Relaxed structures from a DFT study of these cases:
- a C vacancy with added 4 H near the interface of nitrided SiO2 on the polar faces of 4H-SiC
- a C vacancy near the interface of nitrided SiO2 on the polar faces of 4H-SiC

They can include metastable forms and reference structures, such as a clean host or a free molecule. Learned potentials proposed many of the starting structures, and made any amorphous part.

A periodic cell (C82H7N13O62Si122, charge +3, net moment 1 μB), relaxed in r2SCAN:
286
Lattice="11.0972 0 0 -0.4268 11.089 0 -0.4669 -0.38 26.8402" pbc="T T T"
C 7.986 0.706 0.531
C 3.266 7.255 0.635
C 0.228 7.921 0.642
C 2.022 2.059 0.705
C 6.323 6.511 0.728
C 10.125 2.941 0.782
C 1.208 5.044 0.848
N 5.007 1.381 0.91
N 8.388 8.787 0.878
N 5.408 9.576 0.851
N 2.455 10.261 0.931
N 10.546 10.972 0.891
N 7.09 3.612 0.956
N 4.189 4.276 0.958
N 9.238 5.826 0.995
Si 7.113 10.022 1.224
Si 1.576 0.338 1.339
Si 9.722 1.144 1.286
Si 6.683 1.906 1.327
Si 3.753 2.583 1.338
Si 5.036 7.882 1.266
Si 2 8.591 1.322
Si 10.05 9.305 1.28
Si 4.147 10.774 1.339
Si 0.757 3.32 1.41
Si 8.77 4.131 1.411
Si 5.833 4.768 1.42
Si 2.937 5.484 1.407
Si -0.166 6.228 1.445
Si 8.052 7.084 1.393
C 1.582 0.378 3.239
C 9.689 1.131 3.204
C 6.715 1.862 3.223
C 3.716 2.592 3.243
C 4.989 7.77 3.171
C 1.998 8.49 3.204
C 10.133 9.232 3.196
C 7.136 10.025 3.162
C 4.15 10.736 3.231
C 0.744 3.329 3.285
C 8.828 4.087 3.284
C 5.853 4.828 3.289
C 2.883 5.556 3.272
C -0.126 6.282 3.294
C 7.974 7.056 3.268
Si 6.292 0.147 3.843
Si 6.702 8.302 3.843
Si 3.719 9.011 3.837
Si 0.722 9.745 3.85
Si 8.838 10.489 3.827
Si 3.295 0.875 3.86
Si 0.301 1.603 3.869
Si 8.409 2.354 3.872
Si 5.429 3.089 3.881
Si 2.453 3.823 3.895
Si 10.541 4.555 3.904
Si 7.554 5.324 3.908
Si 4.58 6.058 3.886
Si 1.586 6.767 3.87
Si 9.69 7.532 3.889
C 6.303 0.144 5.739
C 3.712 9.001 5.742
C 8.841 10.476 5.742
C 3.308 0.878 5.765
C 0.311 1.6 5.785
C 8.421 2.349 5.772
C 5.438 3.095 5.777
C 2.449 3.831 5.785
C 10.543 4.564 5.786
C 7.556 5.324 5.793
C 4.576 6.064 5.781
C 1.578 6.765 5.754
C 9.686 7.535 5.781
C 6.691 8.282 5.759
C 0.731 9.736 5.764
Si 1.613 0.376 6.325
Si 2.002 8.471 6.341
Si 4.183 10.735 6.33
Si 9.689 1.105 6.384
Si 6.716 1.863 6.396
Si 3.737 2.61 6.388
Si 0.734 3.343 6.386
Si 8.83 4.082 6.395
Si 5.852 4.827 6.41
Si 2.874 5.559 6.397
Si -0.136 6.294 6.39
Si 7.974 7.047 6.407
Si 4.992 7.782 6.402
Si 10.112 9.253 6.398
Si 7.132 9.997 6.388
C 1.977 8.434 8.225
C 4.191 10.746 8.211
C 1.567 0.364 8.293
C 9.687 1.102 8.272
C 6.707 1.867 8.292
C 3.734 2.612 8.281
C 0.715 3.356 8.275
C 8.82 4.087 8.271
C 5.842 4.829 8.305
C 2.866 5.558 8.288
C -0.149 6.303 8.273
C 7.969 7.046 8.307
C 4.978 7.786 8.308
C 10.109 9.255 8.305
C 7.125 9.998 8.294
Si 2.552 10.09 8.672
Si 10.926 -0.126 8.95
Si 7.978 0.633 8.934
Si 5.008 1.38 8.924
Si 2.035 2.204 8.878
Si 10.076 2.841 8.871
Si 7.125 3.601 8.934
Si 4.146 4.345 8.949
Si 1.148 5.11 8.893
Si 9.25 5.801 8.932
Si 6.26 6.554 8.947
Si 3.276 7.266 8.947
Si 0.265 8.002 8.942
Si 8.394 8.768 8.942
Si 5.423 9.504 8.932
H 2.031 0.403 9.313
H 2.622 10.055 10.124
C 2.045 2.054 10.748
C 10.076 2.835 10.721
C 7.991 0.643 10.836
C 5.037 1.437 10.824
C 7.133 3.625 10.831
C 1.144 5.1 10.757
C 9.234 5.794 10.835
C 6.238 6.575 10.844
C 8.381 8.79 10.838
C 5.346 9.531 10.849
C -0.084 -0.107 10.857
C 4.129 4.356 10.859
C 3.224 7.322 10.867
C 0.2 7.961 10.855
Si 0.708 3.338 11.177
H 3.171 -0.004 11.439
Si 9.704 1.153 11.465
Si 6.732 1.916 11.463
Si 3.711 2.63 11.486
Si 8.849 4.069 11.456
Si 5.853 4.844 11.496
Si 2.815 5.546 11.516
Si -0.174 6.236 11.511
Si 7.961 7.053 11.455
Si 4.945 7.781 11.518
Si 10.086 9.266 11.506
H 1.645 9.849 11.459
Si 7.104 10.02 11.481
Si 1.828 8.339 11.625
Si 4.278 10.884 11.591
Si 1.519 0.475 11.679
C 0.729 3.311 12.9
C 6.685 1.888 13.331
C 7.984 7.059 13.314
C 9.723 1.168 13.355
C 3.685 2.607 13.388
C 8.892 4.049 13.369
C 5.894 4.837 13.401
C 2.812 5.497 13.446
C 4.951 7.728 13.428
C 10.105 9.305 13.408
C 7.104 10.012 13.363
C 4.156 10.719 13.434
C -0.143 6.24 13.463
C 1.943 8.437 13.459
C 1.584 0.414 13.585
Si 2.207 3.732 13.916
Si -0.389 4.38 13.929
Si 7.651 5.332 13.948
Si 6.279 0.17 14.019
Si 0.335 1.85 13.965
Si 8.403 2.363 13.959
Si 5.425 3.137 14.023
Si 9.659 7.574 13.994
Si 6.688 8.262 13.996
Si 3.674 8.97 13.977
Si 8.8 10.55 13.979
Si 3.345 0.901 14.08
Si 4.543 5.962 14.08
Si 0.696 9.715 14.145
Si 1.549 6.695 14.159
C 0.726 3.311 15.226
H 6.689 8.258 15.475
O 8.412 2.198 15.592
O 7.94 5.448 15.555
O 3.464 8.945 15.591
O 8.562 10.744 15.605
N 6.325 0.432 15.742
O 3.654 0.992 15.688
O 4.544 5.688 15.711
N 9.488 7.768 15.695
N 5.384 3.122 15.773
N 1.625 6.769 15.911
N 0.719 9.408 15.871
Si 7.95 0.768 16.25
H 0.711 3.29 16.314
Si 5.08 1.49 16.351
Si 2.123 8.417 16.352
Si 8.975 6.306 16.465
O 10.35 5.428 16.706
Si 5.007 4.513 16.768
Si 10.449 8.761 16.753
Si 0.595 6.231 17.225
O 6.12 5.186 17.737
O 7.948 0.883 17.82
O 3.901 3.938 17.841
O 8.226 6.761 17.785
O 0.013 7.663 17.758
O 2.595 8.392 17.866
O 9.725 9.678 17.862
O 4.938 1.55 17.958
O 1.153 5.631 18.635
Si 6.872 6.356 18.563
O 5.963 7.688 18.704
O 0.298 0.627 18.827
Si 3.996 2.611 18.79
O 2.527 1.979 18.985
Si 10.011 10.467 19.246
Si 7.632 0.395 19.327
Si 2.48 8.842 19.405
O 6.041 10.348 19.351
O 2.087 10.408 19.393
Si 1.732 0.727 19.584
O 9.019 -0.222 19.84
Si 5.547 8.843 19.766
O 7.433 5.818 19.971
O 3.96 8.772 20.032
O 10.148 6.221 20.141
Si 0.687 6.362 20.051
O 1.443 7.816 20.128
O 7.408 1.747 20.176
O 4.627 2.858 20.244
O -0.37 9.786 20.569
Si 8.809 5.531 20.777
O 8.931 3.907 20.902
O 1.415 0.85 21.183
O 6.249 8.441 21.16
Si 7.928 2.72 21.376
O 1.207 5.611 21.396
Si 5.133 2.63 21.758
Si 0.211 10.655 21.833
O 6.556 3.382 21.954
O 5.409 1.074 22.15
O 8.591 6.166 22.243
O 7.568 10.45 22.183
O 8.677 1.845 22.524
Si 6.596 9.215 22.517
O 10.529 0.015 22.786
O 3.992 3.133 22.775
O 1.267 9.887 22.803
Si 8.981 0.329 23.004
Si 1.313 5.767 22.988
O 5.282 9.801 23.251
O 2.374 6.913 23.424
Si 5.265 0.235 23.523
Si 7.737 6.644 23.5
O 7.328 8.19 23.491
O 1.833 4.378 23.599
O 6.411 5.724 23.674
O -0.073 6.149 23.727
O 3.711 0.222 23.9
Si 3.194 3.661 24.055
Si 2.025 10.356 24.156
O 8.643 0.021 24.584
O 6.136 0.866 24.767
O 4.204 4.687 24.812
Si 5.305 5.859 24.821
O 8.65 6.566 24.827
O 4.588 7.319 24.753
Si 2.996 7.54 24.754
O 2.544 9.051 24.955
O 1.491 0.123 25.134
O 2.661 2.531 25.09
Si 10.132 6.048 25.057
O -0.054 2.169 25.197
O 8.255 2.387 25.346
Si 7.598 0.875 25.482
O 9.987 4.481 25.461
Si 1.421 1.652 25.658
Si 9.729 2.914 25.793
O 2.517 6.69 26.113
O -0.256 7.169 26.104
O 6.147 5.872 26.21
H 0.785 4.655 26.598

A periodic cell (C82H7N13O62Si122, charge +4), relaxed in r2SCAN:
286
Lattice="11.0972 0 0 -0.4268 11.089 0 -0.4669 -0.38 26.8402" pbc="T T T"
C 7.976 0.715 0.521
C 3.256 7.254 0.618
C 0.233 7.92 0.624
C 2.013 2.068 0.698
C 6.313 6.515 0.721
C 10.117 2.951 0.772
C 1.201 5.052 0.841
N 5.401 9.586 0.847
N 4.998 1.39 0.906
N 8.384 8.795 0.877
N 2.45 10.275 0.926
N 10.537 10.982 0.885
N 7.082 3.621 0.953
N 4.178 4.284 0.959
N 9.232 5.837 0.995
Si 7.105 10.036 1.214
Si 1.568 0.352 1.331
Si 9.708 1.156 1.271
Si 6.675 1.913 1.318
Si 3.742 2.589 1.332
Si 5.031 7.899 1.264
Si 1.999 8.613 1.315
Si 10.042 9.323 1.272
Si 4.141 10.788 1.333
Si 0.749 3.329 1.397
Si 8.763 4.138 1.403
Si 5.822 4.771 1.417
Si 2.927 5.487 1.408
Si -0.17 6.232 1.442
Si 8.051 7.095 1.391
C 1.573 0.387 3.229
C 9.676 1.139 3.184
C 6.705 1.868 3.218
C 3.706 2.599 3.239
C 4.982 7.774 3.164
C 1.998 8.495 3.19
C 10.13 9.236 3.185
C 7.128 10.032 3.156
C 4.143 10.744 3.227
C 0.736 3.345 3.271
C 8.822 4.096 3.279
C 5.845 4.832 3.287
C 2.874 5.565 3.275
C -0.129 6.294 3.294
C 7.966 7.062 3.266
Si 6.281 0.157 3.846
Si 0.283 1.622 3.848
Si 6.697 8.312 3.844
Si 3.714 9.026 3.842
Si 0.715 9.758 3.847
Si 8.829 10.504 3.819
Si 3.283 0.883 3.863
Si 8.396 2.365 3.867
Si 5.416 3.093 3.881
Si 2.444 3.829 3.892
Si 10.534 4.566 3.9
Si 7.545 5.33 3.905
Si 4.573 6.064 3.886
Si 1.583 6.783 3.881
Si 9.684 7.542 3.89
C 6.292 0.145 5.743
C 0.279 1.625 5.735
C 3.714 9.006 5.742
C 0.725 9.737 5.744
C 8.838 10.482 5.731
C 3.288 0.877 5.76
C 8.404 2.358 5.767
C 5.424 3.095 5.779
C 2.44 3.837 5.784
C 10.536 4.583 5.786
C 7.547 5.329 5.79
C 4.574 6.066 5.778
C 1.582 6.789 5.773
C 9.682 7.544 5.78
C 6.689 8.286 5.755
Si 1.558 0.393 6.322
Si 4.168 10.735 6.35
Si 9.68 1.117 6.372
Si 6.704 1.862 6.4
Si 3.724 2.601 6.389
Si 0.72 3.348 6.367
Si 8.823 4.09 6.393
Si 5.846 4.824 6.412
Si 2.874 5.564 6.401
Si -0.131 6.311 6.399
Si 7.974 7.048 6.407
Si 4.994 7.78 6.404
Si 2.01 8.504 6.377
Si 10.116 9.262 6.398
Si 7.132 9.999 6.387
C 1.544 0.411 8.196
C 4.179 10.731 8.233
C 9.678 1.11 8.26
C 6.694 1.862 8.3
C 3.713 2.601 8.299
C 0.702 3.365 8.27
C 8.814 4.098 8.27
C 5.838 4.818 8.306
C 2.876 5.565 8.289
C -0.13 6.328 8.284
C 7.98 7.048 8.304
C 4.995 7.775 8.305
C 2.014 8.514 8.284
C 10.129 9.273 8.305
C 7.136 9.994 8.288
Si 2.441 10.278 8.698
Si 1.984 2.127 8.757
Si -0.129 -0.089 8.933
Si 7.976 0.626 8.928
Si 4.993 1.346 8.928
Si 10.062 2.842 8.852
Si 7.122 3.59 8.933
Si 1.163 5.113 8.881
Si 9.27 5.811 8.929
Si 6.277 6.538 8.946
Si 0.31 8.042 8.945
Si 8.422 8.769 8.94
Si 5.436 9.486 8.928
Si 4.143 4.326 8.956
Si 3.296 7.281 8.951
H 2.425 10.517 10.133
H 2.503 1.091 10.23
C 10.069 2.825 10.704
C 1.177 5.071 10.747
C 7.963 0.621 10.83
C 4.956 1.284 10.848
C 2.085 1.936 10.826
C 7.13 3.571 10.83
C 9.289 5.802 10.832
C 6.291 6.514 10.843
C 8.448 8.759 10.838
C 5.486 9.435 10.841
C -0.18 -0.077 10.86
C 4.151 4.28 10.871
C 3.304 7.225 10.868
C 0.345 8.053 10.865
Si 0.682 3.325 11.15
Si 8.856 4.064 11.449
H 3.131 9.61 11.389
Si 9.648 1.154 11.458
Si 6.695 1.849 11.468
Si 3.746 2.568 11.547
Si 5.872 4.798 11.503
Si 2.856 5.49 11.518
Si -0.105 6.266 11.508
Si 8.002 7.034 11.457
Si 5.02 7.71 11.52
Si 10.13 9.275 11.511
Si 7.169 9.978 11.479
Si 2.023 8.338 11.634
H 1.681 10.308 11.588
Si 4.333 10.65 11.591
Si 1.326 0.438 11.817
C 0.762 3.27 12.875
C 6.681 1.871 13.331
C 8.008 7.047 13.314
C 9.714 1.171 13.353
C 3.696 2.591 13.427
C 8.907 4.042 13.356
C 5.912 4.813 13.406
C 2.831 5.483 13.444
C -0.112 6.245 13.443
C 4.981 7.704 13.435
C 10.128 9.304 13.416
C 7.121 9.997 13.364
C 4.145 10.693 13.432
C 1.979 8.462 13.458
C 1.534 0.441 13.704
Si 2.215 3.725 13.92
Si -0.372 4.386 13.889
Si 6.283 0.156 14.02
Si 0.314 1.865 14.014
Si 8.4 2.358 13.958
Si 5.437 3.12 14.049
Si 7.667 5.322 13.95
Si 9.68 7.571 13.996
Si 6.715 8.248 14.007
Si 3.706 8.948 14.012
Si 8.81 10.549 13.987
Si 3.334 0.884 14.103
Si 4.563 5.941 14.09
Si 1.571 6.692 14.155
Si 0.707 9.715 14.186
C 0.713 3.355 15.208
H 6.718 8.246 15.485
O 8.406 2.196 15.589
O 7.954 5.433 15.553
O 3.499 8.903 15.62
O 8.58 10.747 15.611
N 6.334 0.411 15.741
O 3.671 0.959 15.703
O 4.555 5.661 15.714
N 9.509 7.753 15.696
N 5.403 3.1 15.79
N 1.639 6.748 15.906
N 0.747 9.377 15.896
Si 7.958 0.762 16.255
H 0.677 3.37 16.295
Si 5.093 1.467 16.367
Si 2.148 8.385 16.376
Si 8.986 6.293 16.47
O 10.357 5.413 16.707
Si 5.019 4.494 16.784
Si -0.631 8.739 16.768
Si 0.606 6.207 17.229
O 6.128 5.176 17.745
O 7.948 0.882 17.822
O 3.905 3.918 17.842
O 8.227 6.757 17.779
O 0.027 7.638 17.766
O 2.616 8.339 17.886
O 9.735 9.658 17.865
O 4.949 1.532 17.971
O 1.166 5.607 18.636
Si 6.877 6.354 18.569
O 5.963 7.683 18.704
O 0.295 0.613 18.831
Si 3.998 2.593 18.797
O 2.533 1.955 18.981
Si 7.632 0.387 19.33
O 6.037 10.344 19.348
Si 10.011 10.452 19.251
Si 2.487 8.82 19.417
O 2.08 10.381 19.372
Si 1.735 0.704 19.58
O 9.015 -0.241 19.836
Si 5.55 8.838 19.768
O 7.441 5.822 19.975
O 3.965 8.768 20.049
O 10.157 6.207 20.141
Si 0.696 6.342 20.052
O 1.449 7.795 20.14
O 7.413 1.739 20.181
O 4.625 2.856 20.248
O -0.372 9.769 20.573
Si 8.817 5.526 20.779
O 8.933 3.903 20.904
O 1.431 0.824 21.181
O 6.262 8.438 21.159
Si 7.931 2.716 21.378
O 1.215 5.586 21.396
Si 5.135 2.626 21.759
Si 0.212 10.639 21.834
O 6.558 3.376 21.957
O 5.401 1.068 22.145
O 8.603 6.164 22.247
O 7.566 10.456 22.186
O 8.683 1.847 22.529
Si 6.598 9.217 22.514
O 10.533 0.011 22.785
O 3.998 3.134 22.781
O 1.261 9.87 22.812
Si 8.986 0.33 23.003
Si 1.323 5.761 22.983
O 5.279 9.795 23.249
O 2.385 6.911 23.414
Si 5.258 0.229 23.516
Si 7.744 6.65 23.496
O 7.33 8.194 23.492
O 1.84 4.381 23.617
O 6.421 5.725 23.678
O -0.059 6.155 23.725
O 3.707 0.213 23.903
Si 3.202 3.659 24.061
Si 2.019 10.351 24.159
O 8.648 0.028 24.586
Si 2.998 7.543 24.742
O 6.129 0.866 24.759
O 4.214 4.682 24.824
Si 5.309 5.858 24.816
O 8.657 6.58 24.829
O 4.588 7.316 24.763
Si 10.136 6.049 25.043
O 2.536 9.046 24.965
O 1.486 0.122 25.137
O 2.667 2.529 25.095
O -0.057 2.175 25.19
O 8.246 2.397 25.34
Si 7.591 0.883 25.467
O 9.985 4.489 25.459
Si 1.418 1.654 25.649
Si 9.723 2.92 25.78
O 2.514 6.685 26.109
O -0.251 7.183 26.098
O 6.15 5.887 26.214
H 0.784 4.669 26.59

A periodic cell (C82H7N13O62Si122, charge +4), relaxed in r2SCAN:
286
Lattice="11.0972 0 0 -0.4268 11.089 0 -0.4669 -0.38 26.8402" pbc="T T T"
C 7.974 0.709 0.522
C 3.255 7.248 0.618
C 0.23 7.915 0.624
C 2.012 2.062 0.697
C 6.309 6.508 0.721
C 10.115 2.945 0.772
C 1.2 5.046 0.837
N 5.399 9.579 0.848
N 4.996 1.382 0.906
N 8.38 8.789 0.878
N 2.448 10.268 0.926
N 10.534 10.976 0.884
N 7.08 3.612 0.955
N 4.177 4.275 0.957
N 9.229 5.83 0.993
Si 7.102 10.03 1.216
Si 1.566 0.346 1.329
Si 9.706 1.15 1.27
Si 6.672 1.905 1.321
Si 3.741 2.582 1.333
Si 5.029 7.892 1.266
Si 1.996 8.605 1.315
Si 10.04 9.316 1.27
Si 4.139 10.78 1.335
Si 0.748 3.324 1.396
Si 8.761 4.131 1.404
Si 5.82 4.762 1.418
Si 2.926 5.479 1.405
Si -0.172 6.224 1.438
Si 8.048 7.088 1.391
C 1.571 0.38 3.227
C 9.673 1.133 3.184
C 6.701 1.858 3.222
C 3.705 2.59 3.238
C 4.98 7.767 3.166
C 1.996 8.486 3.189
C 10.126 9.229 3.183
C 7.123 10.026 3.16
C 4.14 10.736 3.228
C 0.735 3.337 3.268
C 8.82 4.088 3.279
C 5.843 4.824 3.287
C 2.873 5.555 3.272
C -0.132 6.284 3.289
C 7.962 7.054 3.265
Si 0.282 1.616 3.846
Si 6.695 8.305 3.845
Si 3.711 9.019 3.844
Si 0.713 9.75 3.842
Si 8.825 10.497 3.816
Si 6.274 0.148 3.854
Si 3.282 0.876 3.863
Si 8.391 2.358 3.866
Si 5.413 3.086 3.884
Si 2.442 3.82 3.893
Si 10.534 4.556 3.901
Si 7.543 5.322 3.906
Si 4.57 6.056 3.886
Si 1.58 6.77 3.874
Si 9.683 7.532 3.884
C 0.277 1.619 5.732
C 3.709 8.997 5.743
C 0.723 9.728 5.738
C 8.831 10.477 5.732
C 6.279 0.136 5.759
C 3.287 0.87 5.759
C 8.396 2.353 5.767
C 5.422 3.088 5.781
C 2.44 3.825 5.782
C 10.537 4.569 5.786
C 7.547 5.322 5.791
C 4.572 6.059 5.778
C 1.578 6.771 5.761
C 9.679 7.532 5.775
C 6.686 8.279 5.757
Si 1.562 0.392 6.313
Si 9.676 1.118 6.352
Si 6.696 1.856 6.406
Si 3.72 2.593 6.401
Si 0.728 3.337 6.387
Si 8.825 4.084 6.394
Si 5.845 4.817 6.412
Si 2.872 5.55 6.398
Si -0.132 6.295 6.394
Si 7.972 7.041 6.407
Si 4.991 7.773 6.405
Si 2.005 8.482 6.362
Si 10.113 9.249 6.377
Si 7.123 9.992 6.392
Si 4.149 10.725 6.366
C 1.54 0.4 8.181
C 9.664 1.123 8.252
C 6.69 1.853 8.308
C 3.72 2.588 8.295
C 0.726 3.341 8.276
C 8.818 4.092 8.273
C 5.843 4.815 8.306
C 2.875 5.55 8.284
C -0.134 6.314 8.281
C 7.981 7.046 8.305
C 4.993 7.771 8.307
C 2.006 8.476 8.252
C 10.119 9.26 8.296
C 7.123 9.99 8.298
C 4.142 10.719 8.272
Si 2.393 10.233 8.699
Si -0.152 -0.085 8.789
Si 7.972 0.624 8.927
Si 4.981 1.345 8.937
Si 2.015 2.085 8.882
Si 10.09 2.856 8.856
Si 7.125 3.586 8.935
Si 4.145 4.313 8.949
Si 1.164 5.095 8.888
Si 9.269 5.806 8.93
Si 6.277 6.536 8.946
Si 3.295 7.26 8.941
Si 0.313 8.021 8.934
Si 8.411 8.766 8.942
Si 5.415 9.485 8.943
H 2.151 10.288 10.133
H 0.529 10.682 10.361
C 10.095 2.85 10.71
C 8.027 0.618 10.831
C 4.965 1.303 10.848
C 2.022 2.134 10.761
C 7.139 3.579 10.832
C 1.173 5.125 10.758
C 9.294 5.809 10.836
C 6.301 6.53 10.843
C 8.455 8.776 10.844
C 0.003 -0.13 10.886
C 4.167 4.295 10.863
C 3.327 7.192 10.858
C 0.356 8.055 10.864
C 5.439 9.465 10.857
Si 0.716 3.388 11.184
H 3.017 9.535 11.391
Si 9.715 1.199 11.454
Si 6.714 1.857 11.468
Si 3.714 2.592 11.497
Si 8.863 4.072 11.455
Si 5.877 4.809 11.499
Si 2.865 5.487 11.514
Si -0.103 6.278 11.515
Si 8.008 7.04 11.46
Si 5.019 7.716 11.521
Si 10.151 9.241 11.541
Si 7.16 9.989 11.487
H 2.782 -0.077 11.608
Si 2.057 8.288 11.62
Si 4.272 10.699 11.614
Si 1.548 0.701 11.836
C 0.728 3.318 12.915
C 9.738 1.168 13.336
C 6.687 1.873 13.329
C 8.01 7.055 13.318
C 3.688 2.599 13.409
C 8.904 4.052 13.366
C 5.911 4.823 13.403
C 2.832 5.495 13.447
C 4.982 7.712 13.434
C 1.98 8.469 13.448
C 10.131 9.308 13.423
C 7.124 10.004 13.367
C -0.118 6.259 13.457
C 4.147 10.702 13.453
C 1.551 0.472 13.715
Si 8.406 2.362 13.945
Si 2.209 3.742 13.934
Si -0.384 4.406 13.935
Si 6.289 0.161 14.024
Si 0.317 1.89 14.037
Si 5.434 3.127 14.035
Si 7.663 5.33 13.955
Si 9.679 7.577 14.007
Si 6.714 8.254 14.007
Si 3.707 8.954 14.012
Si 8.816 10.551 13.98
Si 3.35 0.904 14.131
Si 4.563 5.949 14.09
Si 1.568 6.703 14.158
Si 0.716 9.732 14.168
C 0.712 3.369 15.249
H 6.717 8.255 15.486
O 8.434 2.191 15.574
O 7.953 5.45 15.558
O 3.501 8.906 15.619
O 8.596 10.752 15.603
N 6.349 0.422 15.743
O 3.687 0.981 15.726
O 4.56 5.674 15.715
N 9.505 7.771 15.703
N 5.413 3.113 15.78
N 1.639 6.76 15.909
N 0.751 9.393 15.882
Si 7.975 0.766 16.251
H 0.695 3.363 16.337
Si 5.117 1.486 16.374
Si 2.148 8.396 16.375
Si 8.981 6.311 16.476
O 10.353 5.432 16.714
Si 5.026 4.505 16.779
Si -0.626 8.76 16.764
Si 0.605 6.224 17.23
O 6.135 5.182 17.744
O 7.966 0.891 17.819
O 3.912 3.927 17.837
O 8.225 6.775 17.786
O 0.033 7.66 17.763
O 2.618 8.355 17.885
O 9.745 9.682 17.861
O 4.979 1.555 17.978
O 1.165 5.622 18.636
Si 6.875 6.361 18.571
O 5.957 7.687 18.704
O 0.303 0.633 18.835
Si 4.013 2.607 18.799
O 2.551 1.961 18.982
Si 7.64 0.397 19.327
O 6.048 10.351 19.34
Si 10.02 10.47 19.251
Si 2.49 8.831 19.418
O 2.083 10.392 19.373
Si 1.744 0.717 19.584
O 9.023 -0.228 19.837
Si 5.554 8.847 19.766
O 7.442 5.826 19.976
O 3.969 8.782 20.049
O 10.158 6.218 20.142
Si 0.696 6.352 20.055
O 1.453 7.805 20.141
O 7.417 1.748 20.177
O 4.633 2.875 20.251
O -0.364 9.781 20.57
Si 8.818 5.533 20.78
O 8.937 3.91 20.904
O 1.439 0.834 21.185
O 6.268 8.445 21.154
Si 7.936 2.721 21.378
O 1.215 5.592 21.395
Si 5.14 2.634 21.762
Si 0.219 10.648 21.833
O 6.565 3.38 21.962
O 5.403 1.073 22.142
O 8.601 6.17 22.247
O 7.572 10.457 22.186
O 8.688 1.849 22.526
Si 6.601 9.22 22.512
O 10.538 0.016 22.785
O 4.001 3.138 22.783
O 1.266 9.872 22.808
Si 8.991 0.333 23.003
Si 1.322 5.761 22.983
O 5.28 9.798 23.241
O 2.383 6.911 23.416
Si 5.259 0.232 23.512
Si 7.741 6.652 23.497
O 7.326 8.195 23.493
O 1.838 4.38 23.613
O 6.418 5.725 23.678
O -0.063 6.152 23.724
O 3.708 0.216 23.9
Si 3.2 3.659 24.061
Si 2.022 10.352 24.157
O 8.65 0.029 24.585
Si 2.998 7.543 24.743
O 6.13 0.864 24.757
O 4.209 4.685 24.825
Si 5.307 5.858 24.816
O 8.655 6.579 24.829
O 4.588 7.317 24.764
Si 10.133 6.047 25.042
O 2.538 9.047 24.963
O 1.487 0.121 25.134
O 2.664 2.529 25.094
O -0.058 2.172 25.19
O 8.244 2.394 25.341
Si 7.591 0.88 25.467
O 9.982 4.486 25.458
Si 1.417 1.652 25.648
Si 9.721 2.917 25.78
O 2.514 6.684 26.108
O -0.252 7.178 26.097
O 6.146 5.882 26.214
H 0.783 4.663 26.587
